Sr2MoO5 in P1, No. 1 | r²SCAN | B/G: 1.90 | speed of longitudinal sound waves: 4.71 km/s | sound velocity vT (shear mode): 2.62 km/s | Debye velocity: 2.92 km/s | Debye temperature TD: 342 K | κ_min: 0.86 W/m-K
Cr3Rh2N in P4132 | r²SCAN (remark: metallic, and in good metals electrons carry most of the heat) | B/G: 2.06 | speed of longitudinal sound waves: 5.78 km/s | sound velocity vT (shear mode): 3.14 km/s | Debye velocity: 3.50 km/s | Debye temperature TD: 453 K | κ_min: 1.3 W/m-K
Ca3GaAs3 in P6_3/m, No. 176 | r2SCAN+rVV10 | B/G: 1.74 | speed of longitudinal sound waves: 4.61 km/s | sound velocity vT (shear mode): 2.63 km/s | Debye velocity: 2.92 km/s | Debye temperature TD: 288 K | κ_min: 0.60 W/m-K
Mn2GaCr3Se8 in R-3m, No. 166 | r²SCAN | B/G: 2.41 | speed of longitudinal sound waves: 4.61 km/s | sound velocity vT (shear mode): 2.38 km/s | Debye velocity: 2.67 km/s | Debye temperature TD: 284 K | κ_min: 0.67 W/m-K
Ba3Sc2TeO9 in P63mc | r²SCAN | B/G: 2.24 | speed of longitudinal sound waves: 5.58 km/s | sound velocity vT (shear mode): 2.95 km/s | Debye velocity: 3.30 km/s | Debye temperature TD: 402 K | κ_min: 1.1 W/m-K
SrPdAl in P4/nmm | r²SCAN (remark: metallic, and in good metals electrons carry most of the heat) | B/G: 2.60 | speed of longitudinal sound waves: 3.25 km/s | sound velocity vT (shear mode): 1.64 km/s | Debye velocity: 1.84 km/s | Debye temperature TD: 189 K | κ_min: 0.43 W/m-K
C12H6N2O2S2 in P2_1/c, No. 14 | r2SCAN+rVV10 | B/G: 2.17 | speed of longitudinal sound waves: 4.03 km/s | sound velocity vT (shear mode): 2.15 km/s | Debye velocity: 2.40 km/s | Debye temperature TD: 321 K | κ_min: 0.93 W/m-K
NiRhO2 in R-3m | r2SCAN+U (remark: metallic, and in good metals electrons carry most of the heat) | B/G: 2.08 | speed of longitudinal sound waves: 6.17 km/s | sound velocity vT (shear mode): 3.34 km/s | Debye velocity: 3.73 km/s | Debye temperature TD: 503 K | κ_min: 1.5 W/m-K
BaGd2S4 in Pnma, No. 62 | r2SCAN+rVV10 | B/G: 1.87 | speed of longitudinal sound waves: 4.45 km/s | sound velocity vT (shear mode): 2.49 km/s | Debye velocity: 2.77 km/s | Debye temperature TD: 278 K | κ_min: 0.60 W/m-K
SrNi2(PO4)2 in P-1, No. 2 | r2SCAN+U | B/G: 1.89 | speed of longitudinal sound waves: 5.92 km/s | sound velocity vT (shear mode): 3.30 km/s | Debye velocity: 3.67 km/s | Debye temperature TD: 484 K | κ_min: 1.4 W/m-K
Ba7Ti(BO3)6 in R-3, No. 148 | r²SCAN | B/G: 2.24 | speed of longitudinal sound waves: 4.76 km/s | sound velocity vT (shear mode): 2.52 km/s | Debye velocity: 2.81 km/s | Debye temperature TD: 342 K | κ_min: 0.91 W/m-K
Sc2Ti2O7 in C2/m, No. 12 | r²SCAN | B/G: 2.85 | speed of longitudinal sound waves: 7.93 km/s | sound velocity vT (shear mode): 3.88 km/s | Debye velocity: 4.36 km/s | Debye temperature TD: 550 K | κ_min: 1.6 W/m-K
C10H8Ag3ClN2O4S2 in C2/c, No. 15 | r2SCAN+rVV10 | B/G: 3.95 | speed of longitudinal sound waves: 3.15 km/s | sound velocity vT (shear mode): 1.37 km/s | Debye velocity: 1.55 km/s | Debye temperature TD: 203 K | κ_min: 0.63 W/m-K
PdGaSb in F-43m | r²SCAN (remark: metallic, and in good metals electrons carry most of the heat) | B/G: 6.42 | speed of longitudinal sound waves: 3.85 km/s | sound velocity vT (shear mode): 1.38 km/s | Debye velocity: 1.57 km/s | Debye temperature TD: 171 K | κ_min: 0.49 W/m-K
ZrNi5Si2 in Immm, No. 71 | r²SCAN (remark: metallic, and in good metals electrons carry most of the heat) | B/G: 2.50 | speed of longitudinal sound waves: 6.38 km/s | sound velocity vT (shear mode): 3.26 km/s | Debye velocity: 3.65 km/s | Debye temperature TD: 469 K | κ_min: 1.3 W/m-K
MgCo2Sn4 in R-3m, No. 166 | r²SCAN (remark: metallic, and in good metals electrons carry most of the heat) | B/G: 1.88 | speed of longitudinal sound waves: 4.43 km/s | sound velocity vT (shear mode): 2.47 km/s | Debye velocity: 2.75 km/s | Debye temperature TD: 301 K | κ_min: 0.70 W/m-K
ScPSe3S in P-1, No. 2 | r2SCAN+rVV10 | B/G: 1.50 | speed of longitudinal sound waves: 3.22 km/s | sound velocity vT (shear mode): 1.91 km/s | Debye velocity: 2.12 km/s | Debye temperature TD: 216 K | κ_min: 0.46 W/m-K
Ti6CoAl2 in P-62m, No. 189 | r²SCAN (remark: metallic, and in good metals electrons carry most of the heat) | B/G: 1.95 | speed of longitudinal sound waves: 6.73 km/s | sound velocity vT (shear mode): 3.72 km/s | Debye velocity: 4.14 km/s | Debye temperature TD: 488 K | κ_min: 1.2 W/m-K
LaPdAs in P6_3/mmc, No. 194 | r²SCAN (remark: metallic, and in good metals electrons carry most of the heat) | B/G: 2.35 | speed of longitudinal sound waves: 4.43 km/s | sound velocity vT (shear mode): 2.31 km/s | Debye velocity: 2.58 km/s | Debye temperature TD: 273 K | κ_min: 0.63 W/m-K
Ti7S12 in P-1 | r²SCAN (remark: metallic, and in good metals electrons carry most of the heat) | B/G: 1.41 | speed of longitudinal sound waves: 6.03 km/s | sound velocity vT (shear mode): 3.64 km/s | Debye velocity: 4.03 km/s | Debye temperature TD: 453 K | κ_min: 1.1 W/m-K
Ba2ZrSe4 in I4/mmm, No. 139 | r2SCAN+rVV10 | B/G: 2.05 | speed of longitudinal sound waves: 4.12 km/s | sound velocity vT (shear mode): 2.24 km/s | Debye velocity: 2.50 km/s | Debye temperature TD: 236 K | κ_min: 0.48 W/m-K
PdAs4 in P21/c | r²SCAN (remark: metallic, and in good metals electrons carry most of the heat) | B/G: 2.40 | speed of longitudinal sound waves: 4.32 km/s | sound velocity vT (shear mode): 2.24 km/s | Debye velocity: 2.51 km/s | Debye temperature TD: 273 K | κ_min: 0.66 W/m-K
NiSiF6 in R-3, No. 148 | r2SCAN+U | B/G: 0.96 | speed of longitudinal sound waves: 5.24 km/s | sound velocity vT (shear mode): 3.46 km/s | Debye velocity: 3.78 km/s | Debye temperature TD: 510 K | κ_min: 1.4 W/m-K
Ba2Sr2Pt in C2/m | r2SCAN+rVV10 (remark: metallic, and in good metals electrons carry most of the heat) | B/G: 2.28 | speed of longitudinal sound waves: 2.21 km/s | sound velocity vT (shear mode): 1.16 km/s | Debye velocity: 1.30 km/s | Debye temperature TD: 105 K | κ_min: 0.19 W/m-K
Na4Ga2S5 in P21/c | r²SCAN | B/G: 1.72 | speed of longitudinal sound waves: 4.56 km/s | sound velocity vT (shear mode): 2.61 km/s | Debye velocity: 2.90 km/s | Debye temperature TD: 309 K | κ_min: 0.69 W/m-K
YScSb2 in R-3m, No. 166 | r2SCAN+rVV10 (remark: metallic, and in good metals electrons carry most of the heat) | B/G: 1.68 | speed of longitudinal sound waves: 4.64 km/s | sound velocity vT (shear mode): 2.67 km/s | Debye velocity: 2.97 km/s | Debye temperature TD: 294 K | κ_min: 0.61 W/m-K
CaCoSi2O6 in C2/c | r2SCAN+U | B/G: 1.85 | speed of longitudinal sound waves: 7.38 km/s | sound velocity vT (shear mode): 4.13 km/s | Debye velocity: 4.60 km/s | Debye temperature TD: 613 K | κ_min: 1.7 W/m-K
Sr2Ag5Ga3 in P-4m2, No. 115 | r²SCAN (remark: metallic, and in good metals electrons carry most of the heat) | B/G: 2.84 | speed of longitudinal sound waves: 3.59 km/s | sound velocity vT (shear mode): 1.76 km/s | Debye velocity: 1.97 km/s | Debye temperature TD: 209 K | κ_min: 0.50 W/m-K
Cr3V(PO4)6 in P1, No. 1 | r2SCAN+U | B/G: 1.36 | speed of longitudinal sound waves: 6.34 km/s | sound velocity vT (shear mode): 3.86 km/s | Debye velocity: 4.27 km/s | Debye temperature TD: 551 K | κ_min: 1.5 W/m-K
MgSnP2O7 in P2_1/c, No. 14 | r²SCAN | B/G: 1.40 | speed of longitudinal sound waves: 5.21 km/s | sound velocity vT (shear mode): 3.15 km/s | Debye velocity: 3.48 km/s | Debye temperature TD: 440 K | κ_min: 1.2 W/m-K
312 MAX phase Zr3SnC2 | r²SCAN (remark: metallic, and in good metals electrons carry most of the heat) | B/G: 1.46 | speed of longitudinal sound waves: 6.55 km/s | sound velocity vT (shear mode): 3.92 km/s | Debye velocity: 4.34 km/s | Debye temperature TD: 508 K | κ_min: 1.2 W/m-K
Nb2Ni2Rh in P4/mbm | r²SCAN (remark: metallic, and in good metals electrons carry most of the heat) | B/G: 2.27 | speed of longitudinal sound waves: 6.22 km/s | sound velocity vT (shear mode): 3.28 km/s | Debye velocity: 3.67 km/s | Debye temperature TD: 452 K | κ_min: 1.2 W/m-K